Simulation summary

Within r²SCAN+U, Ti3O5 (space group C2/m) is found to have an elastic shear modulus of 58 GPa and an E-modulus of 153 GPa.
monoclinic K28H26O (space group Cm) was studied in r²SCAN+rVV10, where its elastic shear modulus equals 11 GPa and its E-modulus equals 26 GPa.
Within r²SCAN+U, rhombohedral NiBa3O4 (space group R-3) is found to have a ρ_calc of 5.99 g cm⁻³ and a decomposition energy (negative if stable) of 30 meV atom⁻¹.
Within DFT (r2SCAN), tetragonal Ru3Pr2Ge5 (space group P4/mnc) is found to have a ρ_calc of 8.67 g cm⁻³, a decomposition energy (negative if stable) of -5 meV atom⁻¹ and a density of states at the Fermi level of 0.31 per eV per atom.
Within G0W0 from r²SCAN (with r²SCAN's spin-orbit coupling added), cubic BiNaKRbTe3 (space group P213) is found to have a minimum vertical band gap from one-shot GW with spin-orbit coupling of 2.43 eV and a smallest vertical gap minus band gap by single-shot GW including spin-orbit effects of 0.08 eV.
Within DFT (r2SCAN), monoclinic Ga2Zn3Ni5 (space group C2/m) is found to have an elastic shear modulus of 50 GPa and an E-modulus of 136 GPa.
tetragonal WTiS (space group P4/nmm) (no spin) was studied in vdW-DF3-opt2, where its ρ_calc equals 9.30 g cm⁻³ and its density of states at the Fermi level equals 0.45 per eV per atom.
Within DFT (r2SCAN), monoclinic Ti10Cs3O10N5 (space group C2/m) is found to have a ρ_calc of 4.99 g cm⁻³, a decomposition energy (negative if stable) of 13 meV atom⁻¹, an atomization energy per atom of 6.18 eV/atom and a density of states at the Fermi level of 0.35 per eV per atom.
Within DD-RSH-CAM with spin-orbit coupling, ilmenite-type MgSnO3 (space group R-3) is found to have a calculated electronic band gap of 6.03 eV. Measurements on MgSnO3 (phase not stated) find an optical gap of 3.38 eV (film, direct allowed, spray-deposited from 1:1 Mg:Sn solution, annealed at 500 C, Tauc plot).
PdSbS (space group Pca21) was studied in r²SCAN+rVV10, where its magnetization M equals 0.00 μB/atom.
Ce6Pd16Al7 (space group I4mm) was studied in DFT (r2SCAN), where its enthalpy of formation equals -0.78 eV/atom.
monoclinic VUTlO6 (space group P21/c) was studied in DFT (r2SCAN), where its enthalpy of formation equals -2.67 eV/atom.
triclinic Mo7VK2S16 (space group P1) was studied in DFT (r2SCAN), where its enthalpy of formation equals -0.99 eV/atom.
RhBiSb (space group P21/c) was studied in r²SCAN+rVV10, where its mean atomic volume equals 23.2 A^3/atom.
Within DFT (r2SCAN), CsCl-type BaS is found to have a K_0 of 50 GPa. Measurements on it find a bulk modulus of 21.4 GPa (8-coordinate, high-pressure phase).
Within r²SCAN (on a learned potential's structures, which DFT didn't relax again where its forces were small, with any size correction from that potential's own relaxations), trigonal Ta4Zr3Ba8O24 (space group P-3m1) is found to have a diffusion barrier of interstitial copper along the most favourable path of 1.43 eV.
Within hybrid DFT (HSE06), monoclinic Ho2Si2O7 (space group P21/c) (remark: 4f levels left out) is found to have a calculated direct gap E_g^dir of 6.90 eV and a calculated E_g (with SOC) of 6.86 eV.
monoclinic Ta2YLa2LiO8F4 (space group P2/c) was studied in hybrid DFT (HSE06), where its calculated electronic band gap equals 5.86 eV.
rhombohedral BiKTe2 (space group R-3m) was studied in HSE06 with spin-orbit coupling, where its offset of the lowest direct bandgap above the fundamental bandgap (HSE06 hybrid functional with spin–orbit interaction) equals 0.09 eV and its HSE06 band gap reduction due to spin-orbit coupling equals 0.80 eV.
Within r²SCAN+rVV10, tetragonal Sc2Y2O (space group P4/mmm) is found to have a magnetization M of 0.00 μB/atom.
Within B3LYP, monoclinic WBa4O7 (space group P21) is found to have a calculated electronic band gap of 4.52 eV.
orthorhombic CuYO3 (space group Pbcm) was studied in r²SCAN+U, where its mean atomic volume equals 12.1 A^3/atom.
tetragonal Al3Nb2Ti (space group P4/mmm) was studied in DFT (r2SCAN), where its mean formation energy of a set of vacancies equals 2.09 eV.
a rhombohedral Nb4GaS8(11-23) slab (space group R3m) was studied in DFT (r2SCAN), where its surface energy σ equals 0.62 J/m^2.